Calculated properties

When a Ga atom (bonded to 4 O; 3.26 Å from the defect) at an O vacancy (charge 0; the missing O was bonded to 3 Ga; nearest metals Ga at 1.4 Å, Ga at 1.7 Å, Ga at 2.8 Å, Ga at 3.1 Å and Ga at 3.3 Å) in amorphous InGaO_x (In/Ga = 1/5) is calculated with HSE06 on r2SCAN geometries (remark: such values missed their lab check; a learned potential made the glass; includes a lasting rearrangement of the glass; the sign means little, as η is near 1), the ⁷¹Ga quadrupole coupling C_Q (eQV_zz/h) is 19.4 MHz.

We ran LAK on r2SCAN geometries on a Ga atom (bonded to 4 O; 2.82 Å from the defect) at an O vacancy holding two H (charge 0; as two H on metals; the missing O was bonded to 3 Ga; nearest metals Ga at 1.8 Å, Ga at 2.1 Å, Ga at 2.2 Å, Zn at 3.4 Å and Ga at 3.5 Å) in amorphous GaZnO_x (Ga/Zn = 2/1) (remark: such values missed their lab check; a learned potential made the glass; the sign means little, as η is near 1) and found that its ⁷¹Ga quadrupole coupling C_Q (eQV_zz/h) is 5.3 MHz.

When a Ga atom (bonded to 4 O at 1.84 to 1.90 Å) (the higher in coupling of 2 such) in amorphous GaZnO_x (Ga/Zn = 5/1) (pristine structure from quench run 7) is calculated with r2SCAN with semicore states (remark: such values missed their lab check; a learned potential made the glass; the sign means little, as η is near 1), the ⁷¹Ga quadrupole coupling C_Q (eQV_zz/h) is 19.8 MHz.

When a Ga atom (with a share of the trapped electrons; neighbours O at 1.91, 1.98, 2.08 and 2.10 Å; nearest metal In at 2.75 Å; 1.63 Å from the defect) at an O vacancy holding one H (charge -1; as H on metal; the missing O was bonded to 1 In and 2 Ga; nearest metals Ga at 1.6 Å, In at 1.7 Å, Ga at 2.1 Å, Ga at 3.2 Å and Ga at 3.8 Å) in amorphous InGaO_x (In/Ga = 1/2) is calculated with r2SCAN (remark: such values missed their lab check; a learned potential made the glass; metals trap two of the electrons, and in HSE06 such forms are almost never as stable as charge +1; the sign means little, as η is near 1), the ⁷¹Ga quadrupole coupling C_Q (eQV_zz/h) is -12.8 MHz and the electric field gradient asymmetry parameter is 0.92.

When a Ga atom (bonded to 4 O; 1.99 Å from the defect) at an O vacancy (charge +2; the missing O was bonded to 2 Ga and 1 Zn; nearest metals Ga at 2.0 Å, Ga at 2.1 Å, Zn at 2.1 Å, Ga at 2.2 Å and Ga at 3.2 Å) in amorphous Ga-Zn oxide (Ga:Zn = 1:1) is calculated with HSE06 on r2SCAN geometries (remark: such values missed their lab check; a learned potential made the glass; includes a lasting rearrangement of the glass), the ⁷¹Ga quadrupole coupling C_Q (eQV_zz/h) is 41.6 MHz.